DFT results

Crystal, Space group, Case, Functional, Remark, Result
hexagonal ZrO, -, "Li-for-Zr substitution (Li_Zr) (3-fold site), on 1 of 18 sublattice sites", HSE, -, substitution energy 3.0 eV
Hf₂TiS₆, -, "neutral S on the Hf site (S_Hf) in a sheet, 36-atom supercell", r2SCAN+D3(BJ), doubtful, electron affinity 5.3 eV
CsK₂Br₃(010) surface, Immm, 13.7 Å thick film, HSE, -, ionization energy 6.6 eV
LaY2In, I-4m2, "neutral In vacancy, 36-atom cell", r²SCAN, -, density of states within about 0.4 eV of the Fermi level 1.165 states/eV per atom
Co₆AgIrAl₈, Pm3̄m, -, PET-OMat-S (machine-learned potential), -, shear modulus (Hill average) 66.37 GPa; Young's modulus (Hill average) 175.3 GPa; highest zone-centre vibration of the computed cell 431.7 cm⁻¹; energy of mixing from Co3AgAl4 and Co3IrAl4 in the Im-3m structure 3.463 meV/atom; Poisson's ratio (Hill average) 0.321
ZnB₂C₈N₈, -, "neutral C on the N site (C_N) (site 2 of 2) in a sheet, 19-atom supercell", HSEsol, -, calculated widest gap near the Fermi level 4.238 eV; calculated gap between filled and empty levels 2.094 eV; net spin moment of the cell 1 μB; largest spin moment on one atom 0.260 μB
Hf₂ZrTiN₄(112̄0) surface, R3̄m, 7.9 Å thick film, HSE, -, density of states within about 0.2 eV of the Fermi level 0.397 states/eV per atom
Co2Pd3Ni, P1, -, PBEsol+DMFT, -, largest lasting moment of a d shell in the paramagnet 1.689 μB; largest instantaneous moment of a d shell 1.929 μB; mass enhancement of the quasiparticles 3.977
La₆RuSn₂(101̄0) surface, P6̄2m, 7.3 Å thick film, GGA-PBEsol, -, work function 3.0 eV
Mn₄AuC₂As, P6̄m2, -, GGA-PBEsol, -, transverse speed of sound in a polycrystal 3.043 km/s; elastic Debye temperature 453.1 K
Ni₂CuAl(110) surface, Pmmm, 4.1 Å thick film, GGA-PBEsol, -, work function 4.8 eV
Sc₂Mn₃Al, R3̄m, -, PET-OMat-S (machine-learned potential), -, volume 15 Å³/atom